monoclinic Sc₂CoSb (space group P2₁/m) | r²SCAN | occupation n_5p per Sb atom: 4.0 | EF-referenced center of mass of the occupied Sb 5p partial DOS: -3.43 eV
CsNaTiF6 (space group Pbcm) | r²SCAN | occupation n_5p per Cs atom: 6.0 | cesium 5p band centre (filled states only, valence band top at zero): -4.03 eV | occupation n_3d per Ti atom: 1.7 | titanium 3d band centre (filled states only, valence band top at zero): -2.44 eV | occupation n_2p per F atom: 5.6 | fluorine 2p band centre (filled states only, valence band top at zero): -1.28 eV
MgPdAl2 (space group Cmcm) | r²SCAN | λ_dip (reflectance): 500 nm | minimum reflectance of the dip: 51 %
triclinic K₂TlMnBr₆ (space group P-1) | r2SCAN+U+rVV10 | heat of formation: -1.4 eV/atom